DFT results

bare bixbyite Y2O3(111), reaction Y(CH3COO)2* + CH3COOH(g) → Y(CH3COO)3* + H* (on O) at a top Y atom (originally bonded to 5 O), 1.94 nm² cell by r²SCAN+rVV10 (remark: not checked against measurements; a state may be metastable) -> ligand uptake energy (negative = exothermic) -2.75 eV
fluorinated monoclinic HfO$_{2}$($\bar{1}$11) surface at a F coverage of 18.3 nm⁻², reaction Hf* + F* + Hhfac(g) → Hf(hfac)* + HF(g) at a top Hf atom (originally bonded to 6 F; already out on the surface, 6.3 Å from its lattice site), with surface reconstruction, 1.31 nm² surface cell by r²SCAN+rVV10 (remark: not checked against measurements; the surface has many rebuilt forms, and lower ones may exist; the surface is metastable, as it has a lower form) -> ligand uptake energy (negative = exothermic) -0.51 eV
fluorinated rutile SnO2(110), with 9.3 F per nm², reaction Sn(Me2amd)* + F* + H(Me2amd)(g) → Sn(Me2amd)2* + HF(g) (Me2amd = N,N'-dimethylacetamidinate) at a top Sn atom (originally bonded to 5 O and 1 F), 1.29 nm² cell by r²SCAN+rVV10 (remark: not checked against measurements; a state may be metastable; sensitive to the slab's thickness) -> ligand uptake energy (negative = exothermic) 0.66 eV
fluorinated α-Al2O3(0001), with 10.2 F per nm², reaction Al(OiPr)* + F* + iPrOH(g) → Al(OiPr)2* + HF(g) at a top Al atom (originally bonded to 3 F and 3 O), in a rebuilt form of the surface, 1.37 nm² cell by HSE06-D3(BJ)//r²SCAN+rVV10 (remark: not checked against measurements; the surface has many rebuilt forms, and lower ones may exist) -> ligand uptake energy (negative = exothermic) -0.54 eV